CH3C(C)C(C)CH(a) → CH2C(C)C(C)CH(a) + H(a) on the Ru(10-11) facet
functional: r²SCAN+rVV10//rev-vdW-DF2
remark: the same calculation in rev-vdW-DF2 missed its lab check
barrier height from the adsorbed reactant to the transition state: 0.52 eV

an N vacancy near the interface of Al2O3 on GaN(0001), 4.1 Å into the GaN from interface 1, the Ga face, (0001), of GaN against Al2O3, total charge +2, reaction: H in the N vacancy → the vacancy + H on a nearby anion
functional: DFT (r2SCAN)
remark: one path at one site in one model; the products have a lower arrangement; not checked against measurements
reverse activation energy: 0.92 eV
ΔE_rxn: 1.35 eV